Calculated properties

HISS gives S on Si's site near the interface of SiO2 on Si0.75Ge0.25(001) strained to Si (z = 3.9 Å into Si₀.₇₅Ge₀.₂₅, with z = 0 at interface 1) (remark: one site in one model; shallow levels aren't counted) a thermodynamically stable charge state for E_F at the Si₀.₇₅Ge₀.₂₅ valence band maximum of 2 e and an equilibrium charge state with E_F at the conduction band edge of Si₀.₇₅Ge₀.₂₅ of 0.00 e.